Simulation summary

1. diamond cubic Si in Fd-3m, Pt on Si's site next to S on Si's site, charge +1, spin 1/2, about C1 symmetry, nucleus: Si with 4 Si at 2.35 to 2.37 Å, 5.92 Å from the atom with the most spin: r²SCAN on HSE06 geometries (remark: the isotropic part lacks core polarization) isotropic ²⁹Si hyperfine coupling a -26.2 MHz, axial ²⁹Si hyperfine coupling b (A∥ = a + 2b) -3.89 MHz
2. 4H-SiC in #186, C–Mg defect pair (C_{Si}–Mg_{Si}), 4H polytype, charge +1, spin 3/2, on the hexagonal site of Si and the quasi-cubic site of Si, about Cs symmetry, nucleus: Si with 4 C at 1.85 to 1.89 Å, 4.48 Å from the atom with the most spin, mean of 2 alike: PBEsol on HSE06 geometries (remark: the isotropic part lacks core polarization) isotropic ²⁹Si hyperfine coupling a 6.11 MHz, axial ²⁹Si hyperfine coupling b (A∥ = a + 2b) -0.65 MHz